Simulation summary

When W$_5$Rh [P4/mmm, No. 123] is calculated with r2SCAN (remark: doubtful), the shear modulus (Hill average) is 102.2 GPa, the elastic constant C11 is 420.6 GPa, the elastic constant C12 is 258.3 GPa, the elastic constant C13 is 250.2 GPa, the Poisson's ratio (Hill average) is 0.349 and the longitudinal speed of sound in a polycrystal is 4.940 km/s.
When PdPb$_3$P$_4$ [I$\bar{4}$2m, No. 121] is calculated with SevenNet-l3i5 (machine-learned potential), the shear modulus (Hill average) is 13.31 GPa, the Young's modulus (Hill average) is 37.83 GPa, the elastic constant C11 is 91.99 GPa, the elastic constant C12 is 73.23 GPa, the elastic constant C13 is 73.29 GPa and the elastic constant C33 is 97.88 GPa.
We ran PET-MAD-S 1.6 (machine-learned potential) on TaW$_2$N$_3$ [R32, No. 155] and found that its shear modulus (Hill average) is 148.1 GPa, its Young's modulus (Hill average) is 383.6 GPa, its elastic constant C11 is 509.5 GPa, its elastic constant C12 is 194.6 GPa, its elastic constant C13 is 203.3 GPa and its elastic constant C33 is 589.7 GPa.
When Ta$_8$Ru$_3$Cu$_5$ [P4mm, No. 99] is calculated with MACE-MPA-0 (machine-learned potential), the shear modulus (Hill average) is 61.45 GPa, the Young's modulus (Hill average) is 167.2 GPa, the elastic constant C11 is 306.3 GPa, the elastic constant C12 is 127.4 GPa, the elastic constant C13 is 159.9 GPa and the elastic constant C33 is 284.3 GPa.
When SrI$_2$ [R$\bar{3}$m, No. 166] is calculated with LDA, the shear modulus (Hill average) is 7.20 GPa, the Young's modulus (Hill average) is 18.95 GPa, the elastic constant C11 is 27.13 GPa, the elastic constant C12 is 11.89 GPa and the elastic constant C13 is 13.36 GPa.
We ran EAM (force field) on Co$_3$Ag$_7$ [C2/m, No. 12] and found that its shear modulus (Hill average) is 46.63 GPa, its Young's modulus (Hill average) is 125.1 GPa, its Poisson's ratio (Hill average) is 0.342, its longitudinal speed of sound in a polycrystal is 4.385 km/s, its transverse speed of sound in a polycrystal is 2.151 km/s and its elastic Debye temperature is 289.4 K.
When CaZrSO6 [P312] is calculated with r2SCAN, the shear modulus (Hill average) is 55.04 GPa, the Young's modulus (Hill average) is 143.1 GPa, the elastic constant C11 is 281.5 GPa, the elastic constant C12 is 152.8 GPa and the elastic constant C13 is 52.32 GPa.
We ran PET-OMat-S (machine-learned potential) on Ti$_2$NbSb [Ama2, No. 40] and found that its shear modulus (Hill average) is 40.27 GPa, its Young's modulus (Hill average) is 108.8 GPa, its Poisson's ratio (Hill average) is 0.351, its longitudinal speed of sound in a polycrystal is 4.964 km/s, its transverse speed of sound in a polycrystal is 2.377 km/s and its elastic Debye temperature is 303.2 K.